First-principles data

Task: estimate the HSE06 with spin-orbit coupling where it matters, at 300 K result for CSi in Pbca (carriers: both).
Answer: HSE06 electron DOS mass 0.67 m_e and m*<sub>DOS</sub>,h (HSE06) 0.91 m_e

Q: What does HSE06 give for BeLiSb in P6<sub>3</sub>mc?
A: The HSE06 electron DOS mass is 2.45 m_e, the n-type Fermi surface complexity factor N<sub>v</sub>*K* from HSE06 is 15.0, the HSE06 conduction-band effective mass in the light-mass direction is 0.30 m_e, the HSE06 electron effective mass along the heaviest direction is 1.46 m_e, the smallest HSE06-calculated vertical energy difference between the electron band and the next band near the CB edge is 0.06 eV and the assured Fermi surface complexity factor for electrons from HSE06 is 15.0.